Formula & Space group & Functional & Volume [Å³ per atom] \\
\hline
monoclinic SiGeCOS & Cc & MACE-MPA-0 (machine-learned potential) & 17.1 \\